First-principles data

| Crystal | System | Functional | Remark | net magnetic moment (spin only) in charge state 0 [μ_B] | Shortest bond length of the C atom, to O, charge state 0 [angstrom] | IAO-based partial atomic charge on C at total charge 0 [e] |
|---|---|---|---|---|---|---|
| interstitial C near SiO₂ on the (0001) and (000-1) faces of 4H-SiC | SiO₂/4H-SiC interface #2 (C-face, (000-1)), 0.9 Å on the amorphous SiO₂ side, neighbours 2 O + 1 Si for q = +1 and 2 O + 2 Si for q = -2 | HSE | one site in one model | 0.00 | 1.407 | 0.12 |